r²SCAN predicts that Sc2MgHfAs4 (space group P2/m) has a states at the Fermi level per eV per atom of its element (Sc 3d) of 0.14, a states at the Fermi level per eV per atom of its element (Hf 5d) of 0.21, a states at the Fermi level per eV per atom of its element (As 4s) of 0.001 and a states at the Fermi level per eV per atom of its element (As 4p) of 0.10.

r²SCAN gives Au6Mg2Rh (space group C2/m, no. 12) a volume of 16.9 Å³/atom.